According to DFT (r2SCAN), HgTe₂O₅ (space group Pbcn, no. 60) has a magnetic moment of 0.00 μ_B/atom.

At the DFT (r2SCAN) level, ZnZrSe₂S (space group P3̄m1, no. 164) shows a magnetic moment of 0.00 μ_B/atom.

According to r2SCAN+rVV10, Pd₃CuAs₈ (space group R3̄, no. 148) has a magnetic moment of 0.00 μ_B/atom.

At the DFT-PBEsol level, LiCa₂Si₃ (space group P6/mmm, no. 191) shows a magnetic moment of 0.00 μ_B/atom.

At the r2SCAN+rVV10 level, CsKPtTe₃ (space group P1̄, no. 2) shows a magnetic moment of 0.00 μ_B/atom.

At the DFT (r2SCAN) level, Mg2Co3Ge (space group P63/mmc) shows a magnetic moment of 0.00 μ_B/atom.

At the DFT (r2SCAN) level, TiGe₂O₆ (space group Pmn2₁, no. 31) shows a magnetic moment of 0.00 μ_B/atom.

At the hybrid DFT (HSE06) level, Rb2SrO2 (space group R-3m) shows a magnetic moment of 0.00 μ_B/atom.

According to r2SCAN+rVV10, Ta₃AsSe (space group I4mm, no. 107) has a magnetic moment of 0.00 μ_B/atom.

At the r2SCAN+rVV10 level, CsTbBr₄ (space group P1̄, no. 2) (remark: 4f moments left out) shows a magnetic moment of 0.00 μ_B/atom.

At the DFT-PBEsol level, CaLaRh2Al4 (space group P21/m) shows a magnetic moment of 0.00 μ_B/atom.

At the r2SCAN+rVV10 level, ordered Na₀.₅Li₀.₅AlTe₂ (space group I4̄2m, no. 121) shows a magnetic moment of 0.00 μ_B/atom.

At the DFT (r2SCAN) level, RuAl₂ (space group P6₂22, no. 180) shows a magnetic moment of 0.00 μ_B/atom.

At the r2SCAN+rVV10 level, Ag₃Sn₂Si₃P₆ (space group I4̄3m, no. 217) shows a magnetic moment of 0.00 μ_B/atom.

At the DFT (r2SCAN) level, Ag6Sn6WSb3Te16 (space group R-3m) (remark: the magnetic order is undecided) shows a magnetic moment of 0.07 μ_B/atom.

At the DFT-PBEsol level, Rh (space group Amm2, no. 38) shows a magnetic moment of 0.00 μ_B/atom.

At the r2SCAN+rVV10 level, chalcopyrite AgGaS₂ shows a magnetic moment of 0.00 μ_B/atom.

According to r2SCAN+rVV10, GeNb₂MoS₆ (space group P6₃/mcm, no. 193) has a magnetic moment of 0.00 μ_B/atom.

According to DFT (r2SCAN), UOTe (space group P4/nmm) has a magnetic moment of 0.67 μ_B/atom.

At the r2SCAN+rVV10 level, Ag2MgSn2Cl8 (space group Pnn2) shows a magnetic moment of 0.00 μ_B/atom.

At the DFT (r2SCAN) level, BaRhPdGe2 (space group F222) shows a magnetic moment of 0.00 μ_B/atom.

At the DFT (r2SCAN) level, YNi₄Si (space group Cmmm, no. 65) shows a magnetic moment of 0.00 μ_B/atom.

According to DFT (r2SCAN), LiBaAgSiO₄ (space group I4̄, no. 82) has a magnetic moment of 0.00 μ_B/atom.

At the r2SCAN+rVV10 level, YBiO₄ (space group P2/c, no. 13) shows a magnetic moment of 0.00 μ_B/atom.

At the r2SCAN+rVV10 level, CoTe (space group P4/nmm) shows a magnetic moment of 0.00 μ_B/atom.

At the DFT (r2SCAN) level, orthorhombic GdFeO₃ (remark: the magnetic order is undecided) shows a magnetic moment of 0.00 μ_B/atom. Experimentally, GdFeO3 (Pnma) has a saturation moment per atom of 0.0098 μB (orthoferrite, in a saturating field, weak ferromagnetic moment of canted antiferromagnet).

At the hybrid DFT (HSE06) level, Cu2ZnIn2S5 (space group Cm) shows a magnetic moment of 0.00 μ_B/atom.

According to DFT (r2SCAN), YHf2Re6 (space group Cmcm) has a magnetic moment of 0.00 μ_B/atom.

At the DFT (r2SCAN) level, ordered Mg₀.₇₅Hg₀.₂₅BeF₄ (space group P4̄, no. 81) shows a magnetic moment of 0.00 μ_B/atom.

According to DFT (r2SCAN), Ca2Pt4Ge3 (space group Cmce) has a magnetic moment of 0.00 μ_B/atom.

According to r2SCAN+U, NaYCo₆F₁₆ (space group I422, no. 97) has a magnetic moment of 0.25 μ_B/atom.

At the DFT (r2SCAN) level, K₄Pt₃Bi₂ (space group P6̄2m, no. 189) shows a magnetic moment of 0.00 μ_B/atom.